With DD-PBE0 on HSE06 geometries, we obtain for an Ir substitutional on In in cubic In2O3 (charge +2, spin 1, on the In site with 6 O at a mean 2.18 Å, about Ci symmetry, nucleus: O with 4 In at 2.10 to 2.28 Å, 4.01 Å from the atom with the most spin, mean of 2 alike) an isotropic hyperfine interaction with the oxygen-17 nucleus of -3.62 MHz, a ¹⁷O anisotropic HFCC A_aniso (A∥ = A_iso + 2A_aniso) of -1.26 MHz, a ¹⁷O quadrupole coupling constant of -1.55 MHz and a Voronoi atomic spin population ρ of 0.026 electrons.

Calculations on Ca on Ga's site next to interstitial Li in beta-Ga2O3 in C2/m (charge +1, spin 1/2, on the Ga site with 6 O at a mean 2.00 Å, about C1 symmetry, nucleus: O with 3 Ga at 1.86 to 1.95 Å, 2.77 Å from the atom with the most spin) with r2SCAN on HSE06 geometries (remark: in a test radical the isotropic part was over 25% off the all-electron value) yield an isotropic hyperfine interaction with the oxygen-17 nucleus of -9.00 MHz and a ¹⁷O anisotropic HFCC A_aniso (A∥ = A_iso + 2A_aniso) of -9.81 MHz.

Calculations on antipolar orthorhombic Pbca Hf0.75Zr0.25O2 with a calcium cation fraction of 3.12% and a compensating oxygen-vacancy concentration of 1.56% of O sites (fully relaxed Hf23Zr8CaO63 supercell, one special quasi-random structure) with LDA (remark: not checked against measurements) yield a shortest lattice parameter of the pseudocubic cell of 4.962 Å, a middle pseudocubic lattice parameter of 5.030 Å and a length of the longest pseudocubic cell edge of 5.191 Å.

With GGA-PBEsol, we obtain for the band of the bend of CH bonded to two C and Co (mixed with the C-C stretch of CH bonded to two C and Co; the highest in wavenumber of 6 such; 2 modes per cell) at the reacting site after the step CoCp(CO)2 → Co(C5H5)(CO)* + CO* on bare Mo(110) (1.1 nm² cell) (remark: such values missed their lab check in r2SCAN+rVV10; the product may have lower forms) an intensity-weighted average harmonic wavenumber of 1388 cm^-1.

With TASK on r2SCAN+rVV10 geometries, we obtain for a shorted metal-ferroelectric-metal structure of Pca2_1 Hf0.5Zr0.5O2(001) with Mo(110) as top and bottom electrodes (8 cation planes thick, ordered alloy, bcc Mo strained to fit the film, abrupt single-domain model, polarization counted from cubic fluorite, with Ru in place of the metal of the electrode's first plane at its top interface, at the bottom electrode) (remark: the same calculation in r2SCAN+rVV10 missed its lab check; an electrode reconstructed; includes any change in the interface's bonding) an n-type SBH difference between polarization states (away from minus toward the electrode) of 0.25 eV.

With r2SCAN + T-matrix and Boltzmann transport, we obtain for Er on Si's site in 4H-SiC in P63mc (4H polytype, quasi-cubic (k) Si site, charge +1, 2 unpaired electrons, no free-carrier scattering, 1e20 defects/cm³, averaged over directions) (remark: this method missed its lab check on dopants that give free carriers; the defect's scattering is probably a little low; leaves out scattering by the defect's spin or reorientation; rough, as its electronic state depends on the k-points; sensitive to a small gap between the defect's levels) a κ_ph at T = 200 K of 159 W/(m K), a κ_ph at T = 400 K of 101 W/(m K) and a κ_ph at T = 600 K of 76.8 W/(m K).

With GGA-PBEsol, we obtain for the band of the O-H stretch of hydrogen-bonded OH bonded to Si (one mode per cell) at the reacting site before the step O-HfCl3* + H2Se → O-HfCl2(SeH)* + HCl (earlier: HfCl4 binds at O-H and loses Cl as HCl) on α-cristobalite SiO2(101) surface with 4.9 single silanol groups per nm² (1.6 nm² per periodic cell) an average length of the stretching bonds of 0.985 Å.

Calculations on the reaction H2 → H* + H* (dissociative adsorption) on adsorbate-free Al(111) (in-plane supercell area 1.10 nm²) with RPBE//r2SCAN+rVV10 (remark: r2SCAN+rVV10 missed its lab check on barriers) yield an activation energy from the adsorbed state of 1.20 eV, a relative energy of the transition state (zero = separated reactants) of 1.21 eV and an energy barrier of the reverse step of 0.54 eV.

With r2SCAN with half a core hole, we obtain for an O atom (neighbours Ga at 1.86 Å (which has 4 O), Zn at 2.01 Å (3 O), Zn at 2.04 Å (4 O), In at 2.56 Å (6 O); 2.45 Å from the defect) at an O vacancy (charge +2; the missing O was bonded to 2 Ga and 2 Zn; nearest metals Zn at 2.1 Å, Ga at 2.3 Å, Ga at 2.4 Å, Zn at 2.4 Å and Ga at 2.9 Å) in reduced-density amorphous InGaZnO4 (ρ = 5.53 g cm⁻³) (spectral broadening 1 eV, measured ZnO peak used as the energy calibration standard) (remark: not checked against measurements; a learned potential made the glass) an oxygen K-edge photoabsorption cross section at peak 1 of 3 of 1.18 Mb, a X-ray absorption cross-section σ at the 2nd of 3 O K-edge peaks of 0.76 Mb and an O K-edge XAS peak height (absolute cross section, 3rd of 3 peaks) of 0.51 Mb.

With ωB97X-D3(BJ), we obtain for an intermediate of the gas-phase reaction RuCp2 + Si(NH2)(OSiH3)3 → Ru(NH2)Cp + Si(OSiH3)3(cyclo[CHCHCHCHCH]) (singlet, with both the old and the new bonds; second reactant: a molecular model of an amino group on oxide; surface modeled: silicon oxynitride) a Ru–C distance (bond broken in the reaction) of 2.14 Å, a ruthenium-carbon bond order from Mayer analysis for the bond that the reaction breaks of 2.35, a Si–N distance (bond broken in the reaction) of 1.94 Å, a silicon-nitrogen bond order from Mayer analysis for the bond that the reaction breaks of 0.86, a r(Ru–N) for the bond made in the reaction of 2.11 Å and a Mayer bond order of the Ru–N bond formed in the reaction of 0.63.

With HSE, we obtain for a La–Y defect pair (La_Zr–Y_Zr) in monoclinic ZrO2 (charge -1, spin 1/2, about C1 symmetry, nucleus: O with 1 O at 2.14 Å, 3 Zr at 2.21 to 2.25 Å and 1 Y at 2.48 Å, 2.14 Å from the atom with the most spin) (remark: this charge is never the stable one) a p-orbital spin population in the atom's PAW sphere of 0.342 electrons.

Calculations on Ar_i migration in rock-salt MgO (path: the lowest for long-range travel, charge 0) with GGA-PBEsol (remark: not checked against measurements) yield a migration energy ΔE_m of 0.46 eV.

Calculations on an O atom (neighbours Zn at 1.93 Å (which has 4 O), Zn at 1.97 Å (4 O), Zn at 2.02 Å (4 O), Zn at 2.05 Å (4 O)) in non-crystalline Ga-Zn oxide of metal composition Ga:Zn = 1:5 (defect-free, melt-quenched sample 2, broadened by 1 eV, energy scale aligned to the experimental peak of ZnO) with r2SCAN with a full core hole (remark: not checked against measurements; a learned potential made the glass) yield an oxygen K-edge photoabsorption cross section at peak 1 of 2 of 1.29 Mb and a X-ray absorption cross-section σ at the 2nd of 2 O K-edge peaks of 0.41 Mb.

Calculations on the Zn interstitial in TaB2 in #191 with r²SCAN (remark: not checked against measurements; the ideal crystal is unstable in this method; it pushes an atom of B off its site) yield a solution energy of Zn relative to bulk Zn of 7.41 eV.

With r²SCAN, we obtain for an In atom (bonded to 6 O; to 7 O without the defect; 2.41 Å from the defect) at an O vacancy holding two H (charge +2; as one H on metal and a hydroxyl; the missing O was bonded to 1 In and 2 Ga; nearest metals Ga at 2.0 Å, Ga at 2.1 Å, In at 2.4 Å, In at 3.0 Å and Ga at 3.7 Å) in non-crystalline In-Ga oxide of metal composition In:Ga = 2:1 (remark: such values missed their lab check, which had only other elements; a learned potential made the glass) a QCC C_Q for In-115 of -110 MHz and an EFG asymmetry parameter η of 0.31.

Calculations on the transition state for protolytic elimination of HCl from SnCl4 + (CH3)2NNH2 to form Sn(CH3N(CH3)NH)Cl3 in the gas phase (on the singlet potential energy surface) with ωB97X-D3(BJ) yield a r(H–Cl) for the bond being formed of 1.47 Å and a Mayer bond order between the bond-forming H and Cl atoms of 0.66.

With DD-r2SCAN, we obtain for Rh on Ge's site in rutile GeO2 in P42/mnm (net spin 2 μB at charge +1 and 1 μB at charge 0) a donor level (+/0) above E_v of 1.12 eV and a donor level (+/0) below E_c of 3.88 eV.

Calculations on a Nb substitutional on Ga in GaAl7N8 in #8 (ordered structure, atoms exchanged with the bulk elements) with HSE (remark: a hybrid suits this metal reservoir poorly; not checked against measurements) yield a defect formation energy with E_F halfway between the VBM and CBM of 1.04 eV, an equilibrium charge state for a mid-gap Fermi level of 2 e, a formation energy at the VBM for charge state +2 of -4.19 eV, a formation energy at the VBM for charge state +1 of -1.48 eV, a formation energy at the VBM for charge state 0 of 2.03 eV and a formation energy at the VBM for charge state -1 of 7.04 eV.

Calculations on an O atom (bonded to C, and to Ir of the surface) of intact adsorbed Co(CO)3(NO) on Ir(111) with one fcc-bound O atom per four top-layer Ir atoms (2×2 periodicity) (areal coverage of 0.98 per square nanometer) with r2SCAN ΔSCF on r2SCAN+rVV10 geometries (remark: not checked against measurements; partly dissociated, with a bond stretched by over 18%; at best metastable, as a reacted form is lower) yield a ΔBE(O 1s) vs. O bonded to C in Co(CO)3(NO)(g) (adsorbate-free surface work function Φ added) of -3.73 eV, an O 1s BE shift, initial-state part (adsorbate-free surface WF added, reference: O bonded to C in gas-phase Co(CO)3(NO)) of -0.32 eV and an electronic relaxation part of the work-function-corrected oxygen 1s XPS shift vs. O attached to C in Co(CO)3(NO) vapour (Φ of the adsorbate-free surface added) of -3.41 eV.

Calculations on the reaction Zr(HCOO)* + 3 F* → Zr vacancy + ZrF3(HCOO)(g) at a top Zr atom (originally bonded to 6 F; already out on the surface, 6.4 Å from its lattice site) on fluorinated (-111) surface of monoclinic ZrO2 with 18.0 F atoms per nm² (restructured surface, 1.33 nm² supercell) with ωB97M-V//r2SCAN+rVV10 (remark: not checked against measurements; includes a rearrangement of the surface; the surface has many rebuilt forms, and lower ones may exist; the surface is metastable, as it has a lower form) yield an energy cost of releasing the etch product from the surface into the gas phase of 3.23 eV.

With rev-vdW-DF2//r2SCAN+rVV10, we obtain for the etch step (*NH)2(*O)Si(OH) + H2O(g) + H2O(g) → (*NH)2Si(OH)2 + *OH + H2O(g) (H2O breaking the Si-O back bond, with a second H2O as the proton's relay) on Si2N2O (amorphous, surface groups per nm²: 1.7 NH2, 3.4 OH, 3.4 NH) (1.18 nm² slab cell, reaction at the Si with starting bonds of 1.62 and 1.66 Å to O and 1.70 and 1.73 Å to N, of which the 1.66 Å one is cleaved) (remark: not checked against measurements; one patch of a glass that a learned potential made; one site of one small amorphous model; the surface is metastable, as it has a lower form) a ΔE_ads of the co-adsorbed reactant pair (negative if favorable) of -1.39 eV.

With r²SCAN, we obtain for an O atom (bonded to 1 In and 2 Ga; 3.95 Å from the defect) at interstitial H (charge -1; as a hydroxyl; nearest metals Ga at 2.5 Å, Ga at 2.6 Å, Ga at 2.8 Å, Ga at 3.0 Å and Ga at 3.2 Å) in non-crystalline In-Ga oxide of metal composition In:Ga = 1:5 (remark: not checked against measurements; a learned potential made the glass; metals trap two of the electrons, and in HSE06 such forms are almost never as stable as charge +1; includes a lasting rearrangement of the glass; without the cell's charged background, about 0.2 eV higher per unit of positive charge; with the core hole its sign may differ) an O 1s XPS binding energy shift (initial-state approximation) referenced to the mean of all O sites in the defect-free film of 0.39 eV and an initial-state O 1s core-level shift (CLS) from the same atom's binding energy in the pristine structure of 0.03 eV.

Calculations on the reaction Se-Se + H2 → Se-H + H-Se of one molecule with one Se-Se bond in vitreous As2Se3 (averaged over 3 representative bonds) with r2SCAN on r2SCAN+rVV10 geometries (remark: the same calculation in r2SCAN+rVV10 missed its lab check on reaction energies; a learned potential made the glass; many such bonds gave no path) yield an overall reaction energy from the free gas molecule and guest-free glass to the product (negative if downhill) of 0.22 eV.

Calculations on a vacancy of Zn in zinc-blende ZnSe in F-43m (net spin 1 μB at charge -1 and 0 μB at charge -2) with HISS (remark: such values missed their lab check) yield a vertical emission energy for radiative electron capture at charge state -1 of 1.52 eV and a vertical optical ionization energy, hole to the valence band, initial charge state -1 of 1.34 eV.

With ωB97M-V/C-PCM//B3LYP-D4 with no outer waters, we obtain for the aqueous 1:1 reaction between [Ge(C2O4)2(OH)2]²⁻ and neutral C2H2O4 yielding [Ge(C2O4)3]²⁻ with loss of 2 H2O (ligand, in any protonation state: oxalate) (remark: not checked against measurements, and ωB97M-V/SMD's mean absolute error on binding constants is 9.3 log units) a log K at 25 °C of 10.6.

Calculations on the decomposition of surface-bound CH3CH2OH to surface-bound CH3CHOH and H on Rh(111) with 9.9 coadsorbed F atoms per nm² (slab cell with a surface area of 1.01 nm²) with RPBE//rev-vdW-DF2 yield an activation energy from the adsorbed reactant of 1.38 eV.

With transition-state theory on r2SCAN+rVV10, we obtain for a single Cr adatom on bare NiSi(010), in the setting Pnma, whose b is the shortest axis (remark: this method missed its lab check on barriers; the adatom is metastable, as it's lower once it enters or rearranges the surface; the thin slab distorts; the surface is metastable, as it has a lower form) a rate constant k_hop(25 °C) per path, second easiest direction of 3.6e-12 s⁻¹, a rate constant k_hop(100 °C) per path, second easiest direction of 2.8e-07 s⁻¹, a rate constant k_hop(250 °C) per path, second easiest direction of 0.11 s⁻¹ and a rate constant k_hop(400 °C) per path, second easiest direction of 130 s⁻¹.

Calculations on gaseous OPh (name: phenoxyl radical) with G0W0@ωB97X-D3(BJ)//ωB97X-D3(BJ) (remark: not checked against measurements) yield a binding energy of occupied level 13, counted from the highest, with levels of like energy grouped of 15.3 eV, a binding energy of occupied level 14, counted from the highest, with levels of like energy grouped of 16.2 eV, a binding energy of occupied level 15, counted from the highest, with levels of like energy grouped of 17.7 eV, a binding energy of occupied level 16, counted from the highest, with levels of like energy grouped of 19.8 eV, a binding energy of occupied level 17, counted from the highest, with levels of like energy grouped of 20.4 eV and a binding energy of occupied level 18, counted from the highest, with levels of like energy grouped of 23.4 eV.

Calculations on an O–H defect pair (O_N–H_i) in hexagonal GaN (spin state with total moment 1 μB for defect charge +1 and 0 μB for defect charge 0, metastable form of the defect at charge 0) with r²SCAN (remark: one charge is never the lowest (negative U); the pair isn't bound at some charges; one charge would lose its carrier to a band; from an extrapolated curve; such barriers missed their lab check, and real ones can be far lower) yield an electron capture barrier from Marcus theory (initial charge state +1) of 0.20 eV and a Marcus barrier height for hole trapping at the defect with charge 0 of 1.16 eV.

Calculations on an O atom (bonded to 1 In, 1 Ga and 1 Zn at 1.87 to 2.14 Å) in amorphous In-Ga-Zn-O (In:Ga:Zn = 2:3:1) (undefected host, quenched structure no. 8) with LAK on r2SCAN geometries (remark: such values missed their lab check; a learned potential made the glass) yield a ¹⁷O quadrupolar coupling constant C_Q of 3.06 MHz.

Calculations on an O atom (bonded to 4 In; 3.29 Å from the defect) at an O vacancy (charge +2; the missing O was bonded to 3 In and 1 Zn; nearest metals Zn at 1.3 Å, In at 2.3 Å, In at 2.4 Å, In at 2.9 Å and Zn at 3.2 Å) in amorphous In-Zn oxide (In:Zn = 5:1) with LAK on r2SCAN geometries (remark: such values missed their lab check; a learned potential made the glass; includes a lasting rearrangement of the glass) yield a ¹⁷O quadrupolar coupling constant C_Q of -1.69 MHz.

Calculations on an O atom (bonded to 3 In; 2.98 Å from the defect) at an O vacancy with one H 2.0 Å away (charge -1; as H on metal; the missing O was bonded to 1 In, 1 Ga and 1 Zn; the metals nearest to the vacant site are Zn at 1.6 Å, Ga at 1.7 Å, In at 2.3 Å, Zn at 3.4 Å and In at 3.4 Å) in amorphous In-Ga-Zn oxide (In:Ga:Zn = 5:1:6) with r²SCAN (remark: not checked against measurements; a learned potential made the glass; it may ionize in a larger cell; metals trap two of the electrons, and in HSE06 such forms are almost never as stable as charge +1; without the cell's charged background, about 0.2 eV higher per unit of positive charge; with the core hole its sign may differ) yield an O 1s XPS binding energy shift (initial-state approximation) referenced to the mean of all O sites in the defect-free film of -0.48 eV and an initial-state O 1s core-level shift (CLS) from the same atom's binding energy in the pristine structure of -0.21 eV.